First-principles data

ωB97M(2) with measured sublimation enthalpies predicts that the reaction Ni(tmeda)Cl2(g) + 4/7 N2O(g) → Ni(s) + 6/7 tmeda(g) + 2/7 HCN(g) + 4/7 CO(g) + 4/7 N2(g) + 2 HCl(g) (tmeda: tetramethylethylenediamine) (remark: the same calculation in ωB97M-V missed its lab check) has a reaction enthalpy at 298 K of 0.76 eV.
ωB97M-V with measured sublimation enthalpies predicts that the reaction Rh(cod)Cp(g) + 5/4 CH3OH(g) → Rh(s) + 13/8 cod(g) + 5/4 HCHO(g) (cod: 1,5-cyclooctadiene) (remark: this method missed its lab check) has a reaction enthalpy at 298 K of 0.28 eV.
ωB97M-V with measured sublimation enthalpies predicts that the reaction 2 WOF4(g) + 3/2 SiH4(g) → W(s) + WO2F2(g) + 3/2 SiF4(g) + 3 H2(g) (remark: this method missed its lab check) has a reaction enthalpy at 298 K of -5.50 eV.